DFT results

HISS run on Ge, In_Ge–Va_Ge complex, total magnetic moment 1 μB for q = 0 and 0 μB for q = -1 (remark: it has rearranged away from the named sites; the spin is unsure; from an extrapolated curve; such barriers missed their lab check, and real ones can be far lower) finished: classical activation energy for hole capture at charge -1, from the CC diagram = 0.60 eV
HISS run on zinc-blende GaAs [F-43m], Cu on Ga's site, net spin 2 μB at charge 0 and 1 μB at charge -1 (remark: from an extrapolated curve; such barriers missed their lab check, and real ones can be far lower) finished: classical activation energy for hole capture at charge -1, from the CC diagram = 0.07 eV
HISS run on GaN, Be_Ga–Va_N complex, total magnetic moment 1 μB for q = +1 and 0 μB for q = 0 (remark: one charge is never the lowest (negative U); such barriers missed their lab check, and real ones can be far lower) finished: E_b,n (classical, CC diagram, q = +1 before capture) = 0.69 eV, electron capture barrier from Marcus theory (initial charge state +1) = 0.65 eV, hole capture barrier from Marcus theory (initial charge state 0) = 0.02 eV
r²SCAN run on alpha-Al₂O₃, N_O center, total magnetic moment 0 μB for q = +1 and 1 μB for q = 0 (remark: the spin is unsure; a lower electronic state was found; one vibration describes it poorly; such barriers missed their lab check, and real ones can be far lower) finished: classical activation energy for hole capture at charge 0, from the CC diagram = 0.34 eV